Calculations on antiperovskite Y3InC with DFT-LDA yield a calculated gap between the highest occupied and lowest unoccupied levels of 0.000 eV. With HSE06@PBE, we obtain for a (10-10)-oriented surface of B4 MgO (5.7-Å-thick slab) an EA of 2.33 eV. Experiment gives MgO (rocksalt, Fm-3m) an electron affinity of 0.85 eV (300 K). Calculations on the (010) surface of SiO2 [Cc] (4.4 Å film) with PET-OMat-S (machine-learned potential) yield a surface energy per unit area of 0.54 J/m². Measurements on SiO2 (amorphous) find a mean surface energy of 0.26 J/m² (296 K, total surface energy, anhydrous, heat of solution). With GGA-PBE, we obtain for PdAu [P-6m2] an electronic DOS in a window of about ±0.2 eV centered on the Fermi energy of 0.595 states/eV per atom and a mean Fermi velocity ⟨vF⟩ of 5.542 10⁵ m/s. Calculations on neutral Va_Mo in 2H-MoSe2 (periodic cell with 24 atoms) with HSE (remark: doubtful) yield a calculated largest energy gap near the Fermi level of 0.340 eV. Experimentally, MoSe2 (P63/mmc) has a band gap of 1.1 eV (n-type). Calculations on Mo2S3Se [P21/m] with rev-vdW-DF2 yield a cell volume per atom of 18.6 Å3/atom. With GGA-PBE, we obtain for Au_Ag (site 1 of 3) in Ag2CuSn [Pmm2] (6.25% Au substitution) an electronic DOS in a window of about ±0.4 eV centered on the Fermi energy of 0.281 states/eV per atom. Calculations on Cd_Pd in Ti2PdZn [P4/mmm] (-1% biaxial strain in the (001) plane, 1/8 doping) with GGA-PBEsol yield an electronic DOS in a window of about ±0.4 eV centered on the Fermi energy of 1.065 states/eV per atom. With HSE06@PBE, we obtain for a (010)-oriented surface of Al2B3P5 [Cm] (5.1-Å-thick slab) an EA of 4.73 eV. With PBE+D3(BJ), we obtain for a two-dimensional crystal of TiSTe [P3m1] (2-layer slab) an average nearest-neighbour interatomic distance of 2.523 Å, a thickness d from the bottommost to the topmost atom of 9.310 Å and an avg. interlayer spacing of 6.144 Å. With GGA-PBE, we obtain for a (100)-oriented surface of In5P4As [I-4m2] (6.4-Å-thick slab) an EA of 4.47 eV. Calculations on a (11-20)-oriented surface of TiMoC [P3m1] (6.0-Å-thick slab) with RPBE (remark: doubtful: it includes the strain energy of another functional's geometry) yield a surface energy per unit area of 2.94 J/m². Calculations on MnPBr [Pca21] with PET-OMat-S (machine-learned potential) (remark: not the ground state) yield a K0 of 82 GPa. With GGA-PBE, we obtain for HfTiSn2S8 [C2/m] a formation energy referenced to the Imma phases of TiSnS4 and HfSnS4 of 2.688 meV per atom. Calculations on a two-dimensional crystal of LiBiBr4 [C2/m] (2-layer slab) with PBEsol+D3(BJ) yield an EA of 4.56 eV. Calculations on Zn2SSe [P3m1] with GGA-PBE yield a calculated largest energy gap near the Fermi level of 1.262 eV and a calculated gap between the highest occupied and lowest unoccupied levels of 1.262 eV. Calculations on the (11-20) surface of TaWN2 [P-6m2] (7.2 Å film) with r²SCAN yield an electronic DOS in a window of about ±0.2 eV centered on the Fermi energy of 0.422 states/eV per atom. Calculations on a (11-20)-oriented surface of PbSiGe2 [R3m] (6.3-Å-thick slab) with PET-OMat-S (machine-learned potential) yield a surface energy per unit area of 0.43 J/m². With GGA-PBEsol, we obtain for the (010) surface of HgPb2Sn [Cm] (6.8 Å film) (remark: doubtful) a DOS(EF) of 0.379 states/eV per atom. With RPBE, we obtain for HfZrN2 [P-6m2] (remark: doubtful: it includes the strain energy of another functional's geometry) an E_f of -1.49 eV/atom. Calculations on Te_As in pyrite-type SiAs2 (1 out of 16) with PBE+D3(BJ) (remark: doubtful: it includes the strain energy of another functional's geometry) yield a substitution energy of 0.55 eV. Calculations on YFe4Al8 [I4/mmm] with GGA-PBEsol yield an electronic DOS in a window of about ±0.4 eV centered on the Fermi energy of 0.572 states/eV per atom, a spin polarization near EF of -27.43 % and a maximum local spin moment of 1.389 Bohr magnetons. With r2SCAN+D3(BJ), we obtain for a (110) film of Cs (about 8 Å thick) an electronic DOS in a window of about ±0.2 eV centered on the Fermi energy of 1.092 states/eV per atom. Calculations on the (11-20) surface of AlCu [P-6m2] (8.3 Å film) with r²SCAN yield an electronic DOS in a window of about ±0.2 eV centered on the Fermi energy of 0.343 states/eV per atom.